First-principles data

Ti4Ga2Ba2O13 [C2/m, #12] | r2SCAN+U | energy of formation -3.08 eV per atom
CoV [Pm-3m, #221] | DFT-r2SCAN | net moment 0.98 μB per atom
Mg2CdZn2S5 [Cmc21], neutral Cd vacancy, Cd-rich | DFT-r2SCAN | defect formation energy 4.58 eV
In2HfS3 [P21/m] | DFT-HSE06 | energy of formation -1.05 eV per atom
Mg2SiSe4 [Pnma, #62] | the study of doping limits (r2SCAN+rVV10, against HSE06's band edges) | n-type doping limit below the conduction-band bottom 0.824 eV | p-type doping limit above the valence-band top -0.05 eV
SiO2 [C2/m], interstitial B | DFT-r2SCAN (remark: with the framework broken) | binding energy of one added B atom -3.63 eV
(010)-oriented YBaLiTe3 surface [Cmcm, #63] | r2SCAN+rVV10 | surface energy 0.60 J/m²
ZnCd4S5 [R3m, #160] | DFT-HSE06 | computed band gap 2.20 eV
(211)-oriented SnNi2Tb2 surface [P4/mbm, #127], ISPIN = 1 | DFT-r2SCAN | surface energy 1.23 J/m²
La5IrSe4 [I4/mmm], (110) surface | DFT-r2SCAN | work function 2.51 eV
(112)-oriented Al2Zn2Ca surface [I4/mmm, #139] | RPBE | adsorption energy of N by RPBE -0.62 eV
O'3-NaNiO2 [C2/m] | r2SCAN+U+rVV10 | net moment 0.00 μB per atom